Calculated properties

Cu [Fm3̄m], Os_Cu at the 1/2⟨110⟩ edge dislocation, Burgers vector 1/2⟨110⟩, line along ⟨112⟩, glide plane (111), one defect per 8.7 Å of line
functional: PBEsol
shortest interatomic distance to Os at the core: 2.49 Å
net charge of Os at the dislocation core from Löwdin population analysis: -0.55 e
separation between the most favourable binding site and the centre of the dislocation core: 4.3 Å
excess Voronoi volume of the lowest-energy site, evaluated in the undecorated dislocation core: 5.9 %